Calculated properties

compound & theory & remark & result \\
\hline
amorphous Zn71Ga15In14 oxide & r2SCAN+rVV10 & a learned potential made the glass & volumetric mass density 5.701 g/cm³; E 94.0 GPa; mean coordination of the cations 4.34; average bond distance 1.995 Å; formation energy per atom (E$_{form}$) -1.65 eV/atom \\
amorphous Si80K20 oxide & r2SCAN & a learned potential made the glass & ε(0) 5.22 \\
a-Fe$_{0.84}$B$_{0.1}$Co$_{0.06}$ & r2SCAN & a learned potential made the glass & volumetric mass density 7.558 g/cm³; CN_avg 12.4; average bond distance 2.528 Å; formation energy per atom (E$_{form}$) 0.0839 eV/atom \\
amorphous Si62P17B16Y5 oxide & r2SCAN+rVV10 & a learned potential made the glass & volumetric mass density 2.370 g/cm³; E 57.8 GPa; mean coordination of the cations 3.95; average bond distance 1.619 Å; formation energy per atom (E$_{form}$) -2.82 eV/atom \\
melt-quenched amorphous Zr$_{0.54}$La$_{0.3}$Nb$_{0.16}$O$_{x}$ & r2SCAN with HSE06's shift & a learned potential made the glass & calculated Tauc band gap 4.63 eV; n(633 nm) 2.132 \\
amorphous Al40Si30Y30 oxynitride with 45% N & r2SCAN with HSE06's shift & a learned potential made the glass & calculated Tauc band gap 4.40 eV; n(633 nm) 1.967 \\
melt-quenched amorphous Si$_{0.89}$P$_{0.11}$O$_{x}$ & r2SCAN+rVV10 & a learned potential made the glass & volumetric mass density 2.312 g/cm³; E 68.3 GPa; mean coordination of the cations 4.01; average bond distance 1.612 Å; formation energy per atom (E$_{form}$) -2.88 eV/atom \\
amorphous In69Zn17Ga14 oxide & r2SCAN with HSE06's shift & a learned potential made the glass & n(633 nm) 2.113 \\
melt-quenched amorphous Te$_{0.52}$S$_{0.3}$Ge$_{0.18}$ & r2SCAN+rVV10 & a learned potential made the glass & volumetric mass density 4.590 g/cm³; E 19.4 GPa; CN_avg 2.47; average bond distance 2.518 Å; formation energy per atom (E$_{form}$) -0.0637 eV/atom \\
melt-quenched amorphous silicon aluminum yttrium oxynitride (Si$_{0.57}$Al$_{0.3}$Y$_{0.13}$O$_{0.714}$N$_{0.714}$) & r2SCAN & a learned potential made the glass & ε(0) 10.0 \\
a-Fe$_{0.52}$B$_{0.23}$Co$_{0.2}$Si$_{0.05}$ & r2SCAN & a learned potential made the glass & volumetric mass density 7.333 g/cm³; CN_avg 12.0; average bond distance 2.434 Å; formation energy per atom (E$_{form}$) -0.0288 eV/atom \\
melt-quenched amorphous Si$_{0.48}$B$_{0.27}$Mg$_{0.25}$O$_{x}$ & r2SCAN+rVV10 & a learned potential made the glass & volumetric mass density 2.337 g/cm³; E 58.3 GPa; mean coordination of the cations 3.93; average bond distance 1.692 Å; formation energy per atom (E$_{form}$) -2.85 eV/atom \\
a-Ca$_{0.7}$Ti$_{0.25}$La$_{0.05}$ & r2SCAN & a learned potential made the glass & volumetric mass density 2.136 g/cm³; CN_avg 12.2; average bond distance 3.688 Å; formation energy per atom (E$_{form}$) 0.192 eV/atom \\
melt-quenched amorphous Se$_{0.56}$Sb$_{0.39}$Ag$_{0.05}$ & r2SCAN+rVV10 & a learned potential made the glass & volumetric mass density 5.405 g/cm³; E 19.0 GPa; CN_avg 2.75; average bond distance 2.666 Å; formation energy per atom (E$_{form}$) -0.167 eV/atom \\
amorphous Si11S50Te39 & r2SCAN with HSE06's shift & a learned potential made the glass; this method failed a lab check: Tauc gap, between like materials & calculated Tauc band gap 0.924 eV \\
amorphous Si65Y27Al8 oxynitride with 20% N & r2SCAN with HSE06's shift & a learned potential made the glass & calculated Tauc band gap 5.34 eV; n(633 nm) 1.760 \\
amorphous In80W20 oxide & r2SCAN & a learned potential made the glass & ε(0) 14.9 \\
amorphous Zn72W17Al11 oxide & r2SCAN & a learned potential made the glass & ε(0) 14.9 \\
melt-quenched amorphous Ta$_{0.5}$La$_{0.44}$Hf$_{0.06}$O$_{x}$ & r2SCAN & a learned potential made the glass & ε(0) 20.9 \\
a-Fe$_{0.65}$Nb$_{0.2}$Co$_{0.15}$ & r2SCAN & a learned potential made the glass & volumetric mass density 8.124 g/cm³; CN_avg 12.6; average bond distance 2.655 Å; formation energy per atom (E$_{form}$) 0.120 eV/atom \\
melt-quenched amorphous S$_{0.5}$Ge$_{0.35}$Te$_{0.15}$ & r2SCAN with HSE06's shift & a learned potential made the glass; this method failed a lab check: Tauc gap, between like materials & calculated Tauc band gap 1.54 eV \\
melt-quenched amorphous silicon aluminum oxynitride (Si$_{0.89}$Al$_{0.11}$O$_{0.514}$N$_{0.954}$) & r2SCAN & a learned potential made the glass & ε(0) 7.53 \\
melt-quenched amorphous Se$_{0.72}$S$_{0.13}$As$_{0.09}$Ge$_{0.06}$ & r2SCAN with HSE06's shift & a learned potential made the glass; this method failed a lab check: Tauc gap, between like materials & calculated Tauc band gap 1.60 eV \\
melt-quenched amorphous silicon aluminum oxynitride (Si$_{0.69}$Al$_{0.31}$O$_{0.738}$N$_{0.738}$) & r2SCAN+rVV10 & a learned potential made the glass & volumetric mass density 2.958 g/cm³; E 180 GPa; mean coordination of the cations 4.11; average bond distance 1.748 Å; formation energy per atom (E$_{form}$) -2.00 eV/atom \\
melt-quenched amorphous S$_{0.3}$Se$_{0.26}$Ge$_{0.23}$As$_{0.21}$ & r2SCAN with HSE06's shift & a learned potential made the glass; this method failed a lab check: Tauc gap, between like materials & calculated Tauc band gap 1.76 eV \\
melt-quenched amorphous C$_{0.9}$B$_{0.05}$N$_{0.05}$ (mass density 3.162 g cm⁻³) & r2SCAN+rVV10 & a learned potential made the glass & E 719 GPa; CN_avg 3.74; average bond distance 1.529 Å; formation energy per atom (E$_{form}$) 0.564 eV/atom; hydrostatic stress (compression positive) 10 GPa \\
amorphous Co90Zr10 & r2SCAN & a learned potential made the glass & volumetric mass density 8.598 g/cm³; CN_avg 12.5; average bond distance 2.578 Å; formation energy per atom (E$_{form}$) 0.0192 eV/atom \\
melt-quenched amorphous Hf$_{0.4}$Lu$_{0.3}$Zr$_{0.16}$Ta$_{0.14}$O$_{x}$ & r2SCAN+rVV10 & a learned potential made the glass & volumetric mass density 8.549 g/cm³; E 126 GPa; mean coordination of the cations 6.25; average bond distance 2.129 Å; formation energy per atom (E$_{form}$) -3.63 eV/atom \\
melt-quenched amorphous Al$_{0.61}$Hf$_{0.39}$O$_{x}$ & r2SCAN & a learned potential made the glass & ε(0) 12.7 \\
melt-quenched amorphous Zr$_{0.49}$Ti$_{0.46}$Al$_{0.05}$O$_{x}$ & r2SCAN with HSE06's shift & a learned potential made the glass & calculated Tauc band gap 4.19 eV; n(633 nm) 2.269 \\
amorphous Zn31Si29In20W20 oxide & r2SCAN & a learned potential made the glass & ε(0) 8.93 \\
amorphous Si oxynitride with 46% N & r2SCAN with HSE06's shift & a learned potential made the glass & calculated Tauc band gap 5.44 eV; n(633 nm) 1.701 \\